* amorphous 2:1:1 indium-gallium-zinc oxide, In atom (bonded to 6 O; 3.94 Å from the defect) at interstitial H (charge -1; as H on metal; nearest metals Ga at 1.6 Å, In at 2.1 Å, Ga at 2.9 Å, Ga at 3.3 Å and Ga at 3.7 Å): HSE06 on r2SCAN geometries (remark: such values missed their lab check, which had only other elements; a learned potential made the glass; usually not the lowest form at this charge; includes a lasting rearrangement of the glass) quadrupole coupling C_Q of ¹¹⁵In -311 MHz
* single Ru adatom at a densely packed step edge of W(110): transition-state theory on r2SCAN+rVV10 (remark: this method missed its lab check on barriers; the slab's magnetism may be an artefact; the prefactor is assumed, and may be tenfold off) rate per path of descending the step by exchange (25 °C) 8.7e-16 s⁻¹, rate per path of descending the step by exchange (100 °C) 2.7e-10 s⁻¹, rate per path of descending the step by exchange (250 °C) 0.00050 s⁻¹, rate per path of descending the step by exchange (400 °C) 1.5 s⁻¹
* vacuum-separated Hf₀.₅Zr₀.₅O₂ (001) slab containing 6 cation planes and constructed from the tetragonal structure (space group P42/nmc), indexed using lattice parameters 3.6, 3.6 and 5.2 Å, alternating planes of hafnium and zirconium, uptake of 2 H₂O per 26 Å² cell on each face: r2SCAN+rVV10 (remark: not checked against measurements; it may have no barrier to the lower form; only metastable) polar displacement of the cations relative to the anions in the film's middle (in-plane magnitude) 0.137 Å, polar displacement of the cations relative to the anions in the film's middle (out-of-plane magnitude) 0.000 Å
* bare MgO(100), Ti atom (bonded to 4 N, and to O of the surface) of intact adsorbed Ti(NMe2)4, coverage 0.71 per nm²: PBEsol ΔSCF on r2SCAN+rVV10 geometries (remark: its lab check passed, but had no case like this; its calibration, in a metal, may not carry over; less sure for a transition metal in a compound) core-level Ti 2p3/2 binding energy (from the vacuum level of the adsorbate-free surface, calibrated to one measured line) 460.38 eV
* dissociation step *CH₃OH → *CH₃ + *OH on the (211) facet of Ir: harmonic transition-state theory on r2SCAN+rVV10//rev-vdW-DF2 (remark: the same calculation in rev-vdW-DF2 missed its lab check on barriers) log10 of the forward rate constant in s⁻¹ (200 °C) -3.5, log10 of the forward rate constant in s⁻¹ (300 °C) -0.6, log10 of the forward rate constant in s⁻¹ (400 °C) 1.4, log10 of the backward rate constant in s⁻¹ (300 °C, per site at unit coverages) -13.1, log10 of the reaction probability per collision from the gas (300 °C) -7.5
* hydroxylated m-ZrO₂(1̄11), bridging OH coverage 4.5 nm⁻², inhibitor layer of butylphosphonic acid (bound by BuPO3H2 + OH* → PC4H10O3* + H2O), surface cell area 1.33 nm²: ωB97M-V//r2SCAN+rVV10 (remark: r2SCAN+rVV10 missed its lab check on layers' densities and losses) reaction energy per added molecule (from 0 to 0.8 per nm²) -1.98 eV, reaction energy per added molecule (from 0.8 to 1.5 per nm²) -2.41 eV, reaction energy per added molecule (from 1.5 to 2.3 per nm²) -2.62 eV, reaction energy per added molecule (from 2.3 to 3 per nm²) -1.33 eV, reaction energy per added molecule (from 3 to 3.8 per nm²) -1.35 eV, reaction energy per added molecule (from 3.8 to 4.5 per nm²) -1.73 eV
* loss of one H atom from adsorbed CH₂NH to the Si/Ti-terminated Ti₅Si₃(0001) surface, leaving CHNH* and H*: RPBE//rev-vdW-DF2 (remark: its magnetic state may differ from rev-vdW-DF2's; the program warned about an electronic state) activation barrier from the adsorbed reactant 0.52 eV
* the reaction CpH* → (Cp)* + H* on Si-terminated tetragonal MoSi2(112): harmonic transition-state theory on rev-vdW-DF2 (remark: this method missed its lab check on barriers; the surface itself rearranges) log10 of the backward rate constant in s⁻¹ (300 °C, per site at unit coverages) 5.9
* YNi₄As₂ [P4₂/mnm], at the r2SCAN equilibrium geometry: r2SCAN with spin–orbit coupling ballistic conductance per area (across the (001) plane) 0.545 ×10¹⁵ S/m², ballistic conductance per area (across the (100) plane) 0.352 ×10¹⁵ S/m², ballistic conductance per area (across the (110) plane) 0.357 ×10¹⁵ S/m², ballistic conductance per area (across the (101) plane) 0.514 ×10¹⁵ S/m², ballistic conductance per area (across the (111) plane) 0.492 ×10¹⁵ S/m²
* nitrogen incorporated in place of oxygen in an amorphous In-Zn-O network (In-to-Zn ratio of 5 to 1), in place of an O atom that had three In neighbors at 2.04, 2.07 and 2.11 Å, Fermi level at the bottom of the conduction band, with 1/2 N₂ and 1/2 O₂ as references: HSE06 (remark: a learned potential made the glass; not checked against measurements, and a related check on crystals missed; a single hole may be bound too weakly; one site in one model) formation energy (charge 0) 4.71 eV
* neutral Mg atom interacting with a neutral Cl atom in vacuum, energies in the center-of-mass system, collision at zero impact parameter, lowest state found: scalar-relativistic CCSD(T) (remark: not checked against measurements) distance of closest approach (at 1 eV) 1.645 Å, distance of closest approach (at 3 eV) 1.569 Å, distance of closest approach (at 10 eV) 1.407 Å, distance of closest approach (at 30 eV) 1.174 Å, distance of closest approach (at 100 eV) 0.847 Å, distance of closest approach (at 300 eV) 0.609 Å
* the gas-phase dissociative electron attachment e⁻ + SiMe3(NEt2) → SiMe3 + NEt2⁻: PBE0-D3(BJ)//ωB97X-D3(BJ) (remark: not checked against measurements) thermochemical threshold energy at 0 K 3.22 eV
* Ge(100)-(2×1) surface bearing one OH and one H per Ge–Ge dimer (all OH on the same side of the row) plus adsorbed atomic fluorine, surface coverage 0.78 /nm²: r2SCAN+rVV10 (remark: a bond of the surface opens) deformation energy of the surface 1.50 eV, interaction energy of the deformed adsorbate and surface -4.90 eV, nonlocal dispersion term of the adsorption energy -0.07 eV, zero-point energy change on adsorption 0.05 eV, highest harmonic wavenumber of the adsorbate 563 cm-1
* gaseous Si(NHSiMe3), name: (trimethylsilylamido)silicon: ωB97M-V//ωB97X-D3(BJ) change in the cation's energy on relaxing from the neutral's geometry -0.37 eV
* wurtzite ZnO [P63mc], interstitial Cr, in the lowest form on its migration path: PBEsol (remark: not checked against measurements) relaxation volume (charge +3, Fermi level at the valence band top) 17.1 Å³, relaxation volume (charge +3, Fermi level at the conduction band bottom) 21.8 Å³
* gas-phase electron-impact dissociative ionization GaHF + e⁻ → H⁺ + GaF + 2e⁻: CCSD(T)//ωB97X-D3(BJ) (remark: not checked against measurements) thermochemical threshold energy at 0 K 14.41 eV
* gas-phase electron-impact dissociative ionization AsClBr + e⁻ → Cl⁺ + AsBr + 2e⁻: CCSD(T)//ωB97X-D3(BJ) (remark: not checked against measurements) thermochemical threshold energy at 0 K 15.93 eV
* amorphous indium zinc oxide with an atomic In:Zn ratio of 1:3, H atom (neighbours Zn at 1.74 Å (which has 3 O), Zn at 1.85 Å (4 O), In at 2.13 Å (6 O); nearest O at 2.18 and 2.34 Å) with the most spin in its sphere at interstitial H (charge 0; as H on metal; nearest metals Zn at 1.7 Å, Zn at 1.9 Å, In at 2.1 Å, In at 2.7 Å and Zn at 3.1 Å): LAK on r2SCAN geometries (remark: a learned potential made the glass; the structure isn't a minimum in HSE06; this form is never the stable one in HSE06) net s spin on the atom (in its PAW sphere) 0.166 electrons
* reaction Hf(N(CH3)2)2(NH)* → Hf(N(CH3)2)2N* + H* on Hf/N-terminated HfN(100): r2SCAN+rVV10//rev-vdW-DF2 (remark: this method puts whole depositions too far uphill; the program warned about an electronic state) reaction energy (each species adsorbed separately) -0.19 eV
* one copper atom incorporated on the aluminum sublattice of CoAl at 4.1 Å below the Al/Co-terminated (110) face: r2SCAN+rVV10 on rescaled rev-vdW-DF2 geometries (remark: the same calculation in rev-vdW-DF2 missed its lab check on pure metals; the slab may have a lower magnetic state) substitution energy (Cu taken from solid Cu, Al returned to solid Al) 1.99 eV
* amorphous 1:1:2 indium-gallium-zinc oxide, Zn atom (bonded to 4 O; 3.91 Å from the defect) at an O vacancy holding one H (charge +1; as H on metal; the missing O was bonded to 1 In, 1 Ga and 2 Zn; nearest metals In at 2.0 Å, Zn at 2.3 Å, Zn at 2.4 Å, Ga at 2.7 Å and Zn at 3.5 Å): HSE06 on r2SCAN geometries (remark: such values missed their lab check; a learned potential made the glass; includes a lasting rearrangement of the glass) quadrupole coupling C_Q of ⁶⁷Zn 11.6 MHz
* SiO₂-on-silicon system with (001) substrate orientation, added O atom (bonded to 1 H at 1.05 Å and 1 Si at 1.57 Å with an angle of 119°; 2.8 Å into the amorphous SiO2 from the interface) at a Si dangling bond (backed by three O) with added O (charge -1; 3.0 Å into the amorphous SiO2 from the interface) in a stack: HSE06 ΔSCF (remark: atoms' shifts narrowly missed their lab check; one small model of the interface; a bond of the stack has broken) core-level O 1s binding-energy shift (relative to the mean line inside the amorphous SiO2 without the defect) -2.50 eV
* pristine Mo(110) compared to a-SiO₂ with a surface OH density of 4.1 per nm², initial uptake of HfCl4 with no inhibitor, partial pressure of the precursor: 10 Pa: transition-state theory on optB88-vdW//r2SCAN+rVV10 (no better than guessing on published processes) (remark: r2SCAN+rVV10 missed its lab check on sticking probabilities; first steps on ideal surfaces, not a film's selectivity; one patch of a glass that a learned potential made; the slab has a lower form; this approach missed its lab check on selectivity; uptake on Mo(110) may be too high) log10 of the uptake rate on Mo(110) over that on SiO2 (150 °C) 0.0, log10 of the uptake rate on Mo(110) over that on SiO2 (250 °C) 0.0, log10 of the uptake rate on Mo(110) over that on SiO2 (350 °C) 0.1
* gaseous Rh(O)H2⁻, singlet, anion of: dihydridooxorhodium: ωB97X-D3(BJ) Rh-O distance 1.721 Å, Rh-H distance (center to ligand) 1.570 Å, H-Rh-H angle 89 degrees, H-Rh-O angle 118 degrees